First-principles data

## WMo3Se8 (P-6m2), neutral Se vacancy (site 1 of 4), 36-atom cell
rev-vdW-DF2 results
average outward displacement of the defect's nearest neighbors: -0.086 Å
maximum change in position of a host atom: 0.094 Å

## MoReSe4 (Cm), 2D sheet, 1L
PBE+D3(BJ) results
cleavage energy: 0.59 J m⁻²